First-principles data

| Crystal | Space group | Theory | Remark | Result |
|---|---|---|---|---|
| LiMnIrO6 | P312 | DFT-PBEsol | doubtful | enthalpy of formation -1.20 eV atom⁻¹ |
| FeZn13 | C2/m | r2SCAN+rVV10 | - | average DOS within approximately ±0.4 eV of the Fermi level 0.270 states/eV per atom |